Calculated properties

With G0W0@ωB97X-D3(BJ)//ωB97X-D3(BJ), we obtain for gaseous CoCp(CO)(NH3) (name: ammine(carbonyl)(cyclopentadienyl)cobalt) (remark: not checked against measurements; a ground state's spin is unsure) an electron binding energy of occupied level 13, numbered downward from the highest with degenerate levels taken together of 12.5 eV, an electron binding energy of occupied level 14, numbered downward from the highest with degenerate levels taken together of 13.0 eV, an electron binding energy of occupied level 15, numbered downward from the highest with degenerate levels taken together of 13.1 eV, an electron binding energy of occupied level 16, numbered downward from the highest with degenerate levels taken together of 13.2 eV, an electron binding energy of occupied level 17, numbered downward from the highest with degenerate levels taken together of 14.8 eV and an electron binding energy of occupied level 18, numbered downward from the highest with degenerate levels taken together of 14.9 eV.

Calculations on gaseous ReCl3 (name: rhenium trichloride) with G0W0@ωB97X-D3(BJ)//ωB97X-D3(BJ) (remark: not checked against measurements) yield an electron binding energy of occupied level 13, numbered downward from the highest with degenerate levels taken together of 14.3 eV, an electron binding energy of occupied level 14, numbered downward from the highest with degenerate levels taken together of 14.6 eV, an electron binding energy of occupied level 15, numbered downward from the highest with degenerate levels taken together of 15.1 eV, an electron binding energy of occupied level 16, numbered downward from the highest with degenerate levels taken together of 25.0 eV and an electron binding energy of occupied level 17, numbered downward from the highest with degenerate levels taken together of 25.4 eV.

With G0W0@ωB97X-D3(BJ)//ωB97X-D3(BJ), we obtain for gaseous Hf(CH2Ph)Cl3 (name: (benzyl)trichlorohafnium) (remark: not checked against measurements) an electron binding energy of occupied level 13, numbered downward from the highest with degenerate levels taken together of 14.6 eV, an electron binding energy of occupied level 14, numbered downward from the highest with degenerate levels taken together of 15.1 eV, an electron binding energy of occupied level 15, numbered downward from the highest with degenerate levels taken together of 16.2 eV, an electron binding energy of occupied level 16, numbered downward from the highest with degenerate levels taken together of 17.6 eV, an electron binding energy of occupied level 17, numbered downward from the highest with degenerate levels taken together of 19.5 eV and an electron binding energy of occupied level 18, numbered downward from the highest with degenerate levels taken together of 20.4 eV.

Calculations on gaseous Ru(CO)2(PMe3) (name: dicarbonyl(trimethylphosphine)ruthenium) with G0W0@ωB97X-D3(BJ)//ωB97X-D3(BJ) (remark: not checked against measurements) yield an electron binding energy of occupied level 13, numbered downward from the highest with degenerate levels taken together of 14.8 eV, an electron binding energy of occupied level 14, numbered downward from the highest with degenerate levels taken together of 15.0 eV, an electron binding energy of occupied level 15, numbered downward from the highest with degenerate levels taken together of 15.4 eV, an electron binding energy of occupied level 16, numbered downward from the highest with degenerate levels taken together of 15.5 eV, an electron binding energy of occupied level 17, numbered downward from the highest with degenerate levels taken together of 15.8 eV and an electron binding energy of occupied level 18, numbered downward from the highest with degenerate levels taken together of 17.5 eV.

With G0W0@ωB97X-D3(BJ)//ωB97X-D3(BJ), we obtain for gaseous RuF3(NH2) (name: amidotrifluororuthenium) (remark: not checked against measurements; a ground state's spin is unsure) an electron binding energy of occupied level 13, numbered downward from the highest with degenerate levels taken together of 15.0 eV, an electron binding energy of occupied level 14, numbered downward from the highest with degenerate levels taken together of 15.0 eV, an electron binding energy of occupied level 15, numbered downward from the highest with degenerate levels taken together of 15.4 eV, an electron binding energy of occupied level 16, numbered downward from the highest with degenerate levels taken together of 16.0 eV, an electron binding energy of occupied level 17, numbered downward from the highest with degenerate levels taken together of 16.4 eV and an electron binding energy of occupied level 18, numbered downward from the highest with degenerate levels taken together of 16.6 eV.

Calculations on gaseous Ru(O2CH)3 (name: tris(formato)ruthenium) with G0W0@ωB97X-D3(BJ)//ωB97X-D3(BJ) (remark: not checked against measurements) yield an electron binding energy of occupied level 13, numbered downward from the highest with degenerate levels taken together of 16.6 eV, an electron binding energy of occupied level 14, numbered downward from the highest with degenerate levels taken together of 17.1 eV, an electron binding energy of occupied level 15, numbered downward from the highest with degenerate levels taken together of 17.6 eV, an electron binding energy of occupied level 16, numbered downward from the highest with degenerate levels taken together of 20.7 eV, an electron binding energy of occupied level 17, numbered downward from the highest with degenerate levels taken together of 20.9 eV and an electron binding energy of occupied level 18, numbered downward from the highest with degenerate levels taken together of 30.9 eV.

Calculations on gaseous Ru(dmbd)(CO)2 (name: dicarbonyl(2,3-dimethylbutadiene)ruthenium) with G0W0@ωB97X-D3(BJ)//ωB97X-D3(BJ) (remark: not checked against measurements) yield an electron binding energy of occupied level 13, numbered downward from the highest with degenerate levels taken together of 15.3 eV, an electron binding energy of occupied level 14, numbered downward from the highest with degenerate levels taken together of 15.5 eV, an electron binding energy of occupied level 15, numbered downward from the highest with degenerate levels taken together of 16.3 eV, an electron binding energy of occupied level 16, numbered downward from the highest with degenerate levels taken together of 16.8 eV, an electron binding energy of occupied level 17, numbered downward from the highest with degenerate levels taken together of 18.3 eV and an electron binding energy of occupied level 18, numbered downward from the highest with degenerate levels taken together of 20.1 eV.

With G0W0@ωB97X-D3(BJ)//ωB97X-D3(BJ), we obtain for gaseous ZrF4(PMe3) (name: tetrafluoro(trimethylphosphine)zirconium) (remark: not checked against measurements) an electron binding energy of occupied level 13, numbered downward from the highest with degenerate levels taken together of 25.1 eV, an electron binding energy of occupied level 14, numbered downward from the highest with degenerate levels taken together of 34.3 eV, an electron binding energy of occupied level 15, numbered downward from the highest with degenerate levels taken together of 35.5 eV and an electron binding energy of occupied level 16, numbered downward from the highest with degenerate levels taken together of 39.4 eV.

Calculations on gaseous SeHPh (name: hydrido(phenyl)selenium) with G0W0@ωB97X-D3(BJ)//ωB97X-D3(BJ) (remark: not checked against measurements) yield an electron binding energy of occupied level 13, numbered downward from the highest with degenerate levels taken together of 22.0 eV, an electron binding energy of occupied level 14, numbered downward from the highest with degenerate levels taken together of 23.7 eV, an electron binding energy of occupied level 15, numbered downward from the highest with degenerate levels taken together of 24.1 eV and an electron binding energy of occupied level 16, numbered downward from the highest with degenerate levels taken together of 26.6 eV.

Calculations on gaseous Ru(allyl)Cl(CO) (name: (allyl)(carbonyl)chlororuthenium) with G0W0@ωB97X-D3(BJ)//ωB97X-D3(BJ) (remark: not checked against measurements) yield an electron binding energy of occupied level 13, numbered downward from the highest with degenerate levels taken together of 15.8 eV, an electron binding energy of occupied level 14, numbered downward from the highest with degenerate levels taken together of 15.9 eV, an electron binding energy of occupied level 15, numbered downward from the highest with degenerate levels taken together of 17.4 eV, an electron binding energy of occupied level 16, numbered downward from the highest with degenerate levels taken together of 18.9 eV, an electron binding energy of occupied level 17, numbered downward from the highest with degenerate levels taken together of 19.8 eV and an electron binding energy of occupied level 18, numbered downward from the highest with degenerate levels taken together of 22.7 eV.

With G0W0@ωB97X-D3(BJ)//ωB97X-D3(BJ), we obtain for gaseous SbFCl (name: chlorofluoroantimony) (remark: not checked against measurements) an electron binding energy of occupied level 13, numbered downward from the highest with degenerate levels taken together of 25.3 eV and an electron binding energy of occupied level 14, numbered downward from the highest with degenerate levels taken together of 35.8 eV.

Calculations on gaseous ScH(tBu)2 (name: bis(tert-butyl)hydridoscandium) with G0W0@ωB97X-D3(BJ)//ωB97X-D3(BJ) (remark: not checked against measurements) yield an electron binding energy of occupied level 13, numbered downward from the highest with degenerate levels taken together of 22.2 eV, an electron binding energy of occupied level 14, numbered downward from the highest with degenerate levels taken together of 22.6 eV, an electron binding energy of occupied level 15, numbered downward from the highest with degenerate levels taken together of 25.0 eV and an electron binding energy of occupied level 16, numbered downward from the highest with degenerate levels taken together of 37.5 eV.